Calculated properties

We ran DFT (r2SCAN) on Ta2BN [#63] and found that its volume is 11 Å³/atom.